First-principles data

crystal; case; method; remark; initial-state O 1s binding-energy shift (relative to its element's mean in the defect-free film) [eV]; initial-state O 1s binding-energy shift (relative to the same atom without the defect) [eV]
InGaZnO4 (amorphous, quench rate = 270 K/ps); "O atom (bonded to 2 In and 1 Ga; to 2 In, 1 Ga and 1 Zn without the defect; 2.64 Å from the defect) at an O vacancy holding one H (charge -1; as H on metal; the missing O was bonded to 1 In, 1 Ga and 1 Zn; nearest metals Zn at 1.6 Å, In at 2.0 Å, Ga at 2.5 Å, Zn at 3.1 Å and Zn at 3.5 Å)"; r2SCAN; "not checked against measurements; a learned potential made the glass; it may ionize in a larger cell; metals trap two of the electrons, and in HSE06 such forms are almost never as stable as charge +1; includes a lasting rearrangement of the glass; without the cell's charged background, about 0.2 eV higher per unit of positive charge; with the core hole its sign may differ"; -0.28; -0.34